DFT results

With rev-vdW-DF2, we obtain for MoCl2 on Mo(110) with 7.1 preadsorbed N atoms per nm² (lateral cell area: 1.12 nm²) (remark: the layer rearranges into a higher form than its reference, and a lower one may exist) a shortest Mo(adsorbate)–Mo(surface) bond length of 2.56 Å, a shortest Cl-Mo distance (adsorbate Cl, surface Mo) of 2.57 Å and a longest molybdenum-chlorine bond length in the adsorbate of 2.63 Å.